- amorphous Al2O3 on amorphous In3GaZn2O8, O atom (bonded to 1 Ga at 1.84 Å and 2 In at 2.15 to 2.18 Å; 5.1 Å from the defect's centre; 1.3 Å into the amorphous In3GaZn2O8 from the interface) at an O vacancy (charge 0; 1.1 Å into the amorphous In3GaZn2O8 from the interface) in a stack: HSE06 ΔSCF (remark: atoms' shifts narrowly missed their lab check; one small model of the interface; includes a wider rearrangement of the stack; atoms move off their sites) O 1s core-level shift relative to the same atom in the defect-free structure -0.05 eV
- the aqueous cleavage of the Si-N bond of SiF3-NHSi(CH3)3 (a cluster model of SiCN) by acid hydrolysis with H3O⁺, 3 further explicit waters, etchant at 1 mol/L, associative path: r2SCAN-D4/SMD//B3LYP-D4 (remark: this method missed its lab check; in ωB97M-V/SMD it lies below a neighboring minimum, so is no barrier from that side; probably too high, as the hydronium must stay beside the bond) Gibbs free energy change at 25 °C from the separated reactants to transition state 1 (Si-O bond-forming step) 46.6 kJ/mol, Gibbs energy ΔG of transition state 2 (transfer of hydrogen) relative to the infinitely separated reactants at 25 °C 41.0 kJ/mol
- wurtzite GaN co-doped with Sr (25% of cation sites) and Zr (25% of cation sites), 0 GPa, one Ga24Sr12Zr12N48 quasirandom supercell, lowest of the unconstrained ferroelectric switching paths found, 48 formula units: r2SCAN+rVV10 (remark: not checked against measurements) switching barrier Eb 26.8 meV per formula unit
- β-Ga2O3(-201) capped with amorphous SiO2, O atom (bonded to 2 Si at 1.64 to 1.66 Å with an angle of 131°; 5.0 Å from the defect's centre; 1.5 Å into the amorphous SiO2 from the interface) at interstitial H (charge +1; 0.3 Å into the β-Ga2O3 from the interface) in a stack: r2SCAN ΔSCF on HSE06 geometries (remark: atoms' shifts narrowly missed their lab check; one small model of the interface; a lower structure may be missing; includes this model's interface dipole) EB shift of O 1s referenced to the mean line in β-Ga2O3 without the defect 1.92 eV
- surface obtained by adding 13.5 F atoms per nm² to pristine Si(100) with tilted dimers in p(2×2) order, one impact of a neutral 25 eV Kr atom, perpendicular incidence, path 0.72 Å from F lying 1.0 Å above the top and 1.81 Å from Si lying 0.2 Å below the top, slab temperature 0 K, at the time of largest force on the projectile: HSE06 on r2SCAN geometries (remark: not checked against measurements; one trajectory, not a mean) relative potential energy (reference: substrate at rest, projectile far from the surface) 6.51 eV
- Zn-doped polar orthorhombic Hf0.5Zr0.5O2 (Pca2₁) with Zn on 3.12% of cation sites and charge-compensating vacancies on 1.56% of O sites, polar-phase (001) in-plane lattice, ε∥ = +2%, this phase in its lowest-energy epitaxial orientation, single quasirandom Zr16Hf15ZnO63 supercell: HSE06 on r2SCAN+rVV10 geometries (remark: not checked against measurements) highest occupied electronic level measured from that of the polar Pca2_1 film, with energies lined up at the anions -0.04 eV, CBM relative to the polar Pca21 film's CBM, anion-aligned 0.03 eV
- OH-terminated α-cristobalite SiO2(101) bearing 4.9 single Si–OH groups per square nanometer, N atom (in C16H41N4Nb; bonded to 2 C and Nb) of reacted Nb(NtBu)(NEt2)3 (turned into C16H41N4Nb (with H2 from the slab, on O)), surface coverage 0.61 nm⁻²: r2SCAN ΔSCF on r2SCAN+rVV10 geometries (remark: not checked against measurements; other products may be lower) core-level N 1s binding-energy shift (relative to N bonded to 2 C and Nb in gaseous Nb(NtBu)(NEt2)3, a mean over 3 such atoms) 1.16 eV, initial-state part of the N 1s shift (relative to N bonded to 2 C and Nb in gaseous Nb(NtBu)(NEt2)3, a mean over 3 such atoms) 1.78 eV, final-state (screening) part of the N 1s shift (relative to N bonded to 2 C and Nb in gaseous Nb(NtBu)(NEt2)3, a mean over 3 such atoms) -0.62 eV
- the aqueous cleavage of the Si-O bond of SiF3-OSiH3 (a cluster model of SiO2) by OH⁻, 1 further explicit water, etchant at 1 mol/L, associative path: ωB97M-V/SMD//B3LYP-D4 (remark: this method missed its lab check; with so few waters the separated reactants lie too high, so the etchant seems too reactive) ΔE_elec of the reactant complex vs. separated reactants -13.5 kJ/mol, Eel(adduct intermediate) − Eel(separated reactants) -167.6 kJ/mol, electronic energy of TS2 (Si-O bond cleavage and H transfer) relative to the separated reactants -76.8 kJ/mol, electronic energy change from the isolated reactants to the product complex -162.3 kJ/mol
- the reaction CCHCH2CHCCHCO* → CHCCHCH2CHC* + CO* on Pt(111): rev-vdW-DF2 C–C separation in the transition state of the bond undergoing scission 2.23 Å, ν_imag of the transition state (magnitude, slab frozen) 456 cm-1, total net Bader charge of the adsorbed species in the TS geometry -0.28 e, zero-point energy contribution to the forward activation barrier -0.09 eV
- monoclinic ZrO2 (P21/c), Al on Zr's site next to Ga on Zr's site, charge -1, spin 1/2, about C1 symmetry, nucleus: Zr with 7 O at 2.05 to 2.28 Å, 3.44 Å from the atom with the most spin: r2SCAN on HSE06 geometries (remark: this charge is never the stable one; the isotropic part is numerically unsure by about 3 MHz; the isotropic part lacks core polarization; in a test radical the isotropic part was over 25% off the all-electron value) isotropic hyperfine parameter a for zirconium-91 2.39 MHz
- adsorbate-free Mo(110), band of the umbrella of CH3 bonded to N (2 modes per cell) at the reacting site before the step NMe2* → MeN=CH2* + H* (earlier: NMe2 is adsorbed alone), A_cell = 1.1 nm²: r2SCAN+rVV10 (remark: such values missed their lab check in r2SCAN+rVV10) lower end of the band's harmonic frequency range 1419 cm-1, ω_harm (highest mode of the band) 1448 cm-1
- V_O near the a-ZrO2/a-Al2O3 interface, site with 2 Al and 1 Zr neighbors in amorphous Al2O3, 0.1 Å away from interface 1: HSE06 (remark: one site in one model) spin-only total magnetic moment of the supercell, charge state -1 1 μB, shortest Al···Al separation across the vacancy, charge state -1 2.57 Å, largest local magnetic moment by Hirshfeld analysis, on Zr, charge state -1 0.44 μB
- [Ni(NH3)3(H2O)3]3+ in water, octahedral, spin multiplicity 2: B3LYP-D4/C-PCM with no outer waters O–H bond length for the most positively charged H 0.975 Å, E_ZPE 518.9 kJ/mol, CN of Ni 6
- 4H-SiC(000-1) with a full H monolayer on the surface C atoms, after 12.2 nm⁻² of the H have been replaced by Cl, A = 0.98 nm² per surface cell: HSE06//r2SCAN+rVV10 (remark: a rebuilt layer, which a real surface needn't reach; on the hexagonally stacked one of this polytype's two terraces; r2SCAN+rVV10 missed its lab check on level shifts) E_VBM − E_vac for the upper half of the slab -6.07 eV, vacuum-referenced CBM projected on the upper half of the slab -3.81 eV
- CH4 adsorbed on Cu(100), with half a layer of Cl in fourfold hollows (c(2×2)), coverage 0.99 per nm², intact: r2SCAN+rVV10 total Bader charge summed over the adsorbate atoms, net of nuclear charge 0.00 e, work function change upon adsorption -0.02 eV
- N on O's site in amorphous InGaZnO4, at an O site originally bonded to Ga at 1.88 Å, Ga at 1.96 Å, Zn at 2.08 Å, In at 2.28 Å, Fermi level at the conduction band minimum, against ½N2 and ½O2: r2SCAN (remark: a learned potential made the glass; not checked against measurements, and a related check on crystals missed; one site in one model; includes a lasting rearrangement of the glass) defect formation energy, q = +1 4.96 eV